First-principles data

Crystal	Space group	Case	Functional	Remark	Result
Bi2Te2Se0.467S0.533	R-3m	random alloy	r²SCAN+rVV10	-	mixing enthalpy 2.0 meV/atom; Ω (regular solution model) 0.040 eV per shared site; density 7.46 g/cm3; volume in excess of the Vegard's law prediction -0.2 %
Y0.125Ca0.875TiO3	Pnma	random alloy	r²SCAN+U	-	mixing enthalpy -3.7 meV/atom; Ω (regular solution model) -0.171 eV per shared site; net spin moment ms 0.02 μ_B/atom; density 4.21 g/cm3; volume in excess of the Vegard's law prediction -0.2 %
Cr0.75V0.25B	Cmcm	configurationally random alloy	r²SCAN	-	mixing enthalpy 2.0 meV/atom; Ω (regular solution model) 0.021 eV per shared site; density 6.17 g/cm3; volume in excess of the Vegard's law prediction -0.3 %
Cu0.492Rh0.508	Fm-3m	random alloy	r²SCAN	-	mixing enthalpy 57.1 meV/atom; Ω (regular solution model) 0.229 eV per shared site; density 10.85 g/cm3; volume in excess of the Vegard's law prediction 1.8 %
Ti0.75Hf0.25O2	Pbca	configurationally random alloy	r²SCAN	-	mixing enthalpy 15.7 meV/atom; Ω (regular solution model) 0.252 eV per shared site; density 5.51 g/cm3; volume in excess of the Vegard's law prediction 0.3 %
Cu1.083Ag1.917AsS4	Pmn2_1	configurationally random alloy	r²SCAN	-	mixing enthalpy 14.6 meV/atom; Ω (regular solution model) 0.169 eV per shared site; density 4.77 g/cm3; volume in excess of the Vegard's law prediction -0.3 %
ZnTi0.125Ge0.875O3	R-3	configurationally random alloy	r²SCAN	-	mixing enthalpy 6.0 meV/atom; Ω (regular solution model) 0.276 eV per shared site; density 6.12 g/cm3; volume in excess of the Vegard's law prediction 0.0 %
MnPd0.5Ni0.5	P4/mmm	random alloy	r²SCAN	-	mixing enthalpy 48.3 meV/atom; Ω (regular solution model) 0.386 eV per shared site; net spin moment ms 0.00 μ_B/atom; density 8.55 g/cm3; volume in excess of the Vegard's law prediction -1.8 %
SrHf0.875Sn0.125O3	I4/mcm	configurationally random alloy	r²SCAN	The cell didn't keep the structure that is given, since the atoms of one kind of site moved 0.33 Å together, so its values are those of a distorted form	mixing enthalpy -6.5 meV/atom; Ω (regular solution model) -0.297 eV per shared site; density 7.47 g/cm3; volume in excess of the Vegard's law prediction 0.0 %
VCrO3	R-3c	configurationally random alloy	r²SCAN+U	-	mixing enthalpy 9.0 meV/atom; Ω (regular solution model) 0.090 eV per shared site; net spin moment ms 0.00 μ_B/atom; density 5.04 g/cm3; volume in excess of the Vegard's law prediction 0.1 %
Ca2Ga0.214Al1.786O5	Ima2	random alloy	r²SCAN	-	mixing enthalpy 1.2 meV/atom; Ω (regular solution model) 0.059 eV per shared site; density 3.62 g/cm3; volume in excess of the Vegard's law prediction 0.1 %
Ca4Ir0.25Pt0.75O6	R-3c	configurationally random alloy	r²SCAN	-	mixing enthalpy 0.4 meV/atom; Ω (regular solution model) 0.026 eV per shared site; net spin moment ms 0.02 μ_B/atom; density 5.33 g/cm3; volume in excess of the Vegard's law prediction 0.0 %
ZnO0.964Se0.036	P6_3mc	configurationally random alloy	r²SCAN	-	mixing enthalpy 20.0 meV/atom; Ω (regular solution model) 1.161 eV per shared site; density 5.75 g/cm3; volume in excess of the Vegard's law prediction -0.3 %
Ge0.625Fe0.375Se2	I-42d	configurationally random alloy	r²SCAN+rVV10	-	mixing enthalpy 42.5 meV/atom; Ω (regular solution model) 0.543 eV per shared site; density 4.93 g/cm3; volume in excess of the Vegard's law prediction 0.2 %
Lu1.5In0.5Si2O7	C2/m	random alloy	r²SCAN	-	mixing enthalpy 2.7 meV/atom; Ω (regular solution model) 0.080 eV per shared site; density 5.94 g/cm3; volume in excess of the Vegard's law prediction 0.0 %
VMo0.75P0.25O5	P4/n	random alloy	r²SCAN+U+rVV10	-	mixing enthalpy 20.0 meV/atom; Ω (regular solution model) 0.748 eV per shared site; net spin moment ms 0.00 μ_B/atom; density 4.07 g/cm3; volume in excess of the Vegard's law prediction 0.5 %
Sc0.233Hf0.767Ru	Pm-3m	configurationally random alloy	r²SCAN	-	mixing enthalpy -48.0 meV/atom; Ω (regular solution model) -0.537 eV per shared site; density 12.33 g/cm3; volume in excess of the Vegard's law prediction 0.0 %
Mg0.9Zn0.1WO4	P2/c	configurationally random alloy	r²SCAN	-	mixing enthalpy -0.1 meV/atom; Ω (regular solution model) -0.008 eV per shared site; density 6.99 g/cm3; volume in excess of the Vegard's law prediction 0.0 %
Sr2V0.75Sn0.25O4	I4/mmm	configurationally random alloy	r²SCAN+U	-	mixing enthalpy 5.6 meV/atom; Ω (regular solution model) 0.211 eV per shared site; net spin moment ms 0.00 μ_B/atom; density 5.31 g/cm3; volume in excess of the Vegard's law prediction 0.1 %
Zr3Si0.25As0.75	P42/n	random alloy	r²SCAN	-	mixing enthalpy -4.2 meV/atom; Ω (regular solution model) -0.090 eV per shared site; density 6.74 g/cm3; volume in excess of the Vegard's law prediction 0.0 %
Ni0.375Cu0.625WO4	P2/c	random alloy	r²SCAN+U	-	mixing enthalpy 8.0 meV/atom; Ω (regular solution model) 0.205 eV per shared site; density 7.88 g/cm3; volume in excess of the Vegard's law prediction -0.9 %
Bi1.722Au0.278Se3	R-3m	configurationally random alloy	r²SCAN+rVV10	Its Au was calculated without spin, though such an ion may have a moment. In our three tests the state with spin was the lower, so these values may be a wrong state's	mixing enthalpy 38.1 meV/atom; Ω (regular solution model) 0.796 eV per shared site; density 7.57 g/cm3; volume in excess of the Vegard's law prediction 3.0 %
Sr2V0.75Ti0.25O4	I4/mmm	random alloy	r²SCAN+U	-	mixing enthalpy -1.3 meV/atom; Ω (regular solution model) -0.047 eV per shared site; net spin moment ms 0.00 μ_B/atom; density 5.12 g/cm3; volume in excess of the Vegard's law prediction 0.0 %
Sr1.5Ca0.5SiO4	P21/c	random alloy	r²SCAN	-	mixing enthalpy 9.5 meV/atom; Ω (regular solution model) 0.178 eV per shared site; density 4.26 g/cm3; volume in excess of the Vegard's law prediction 0.3 %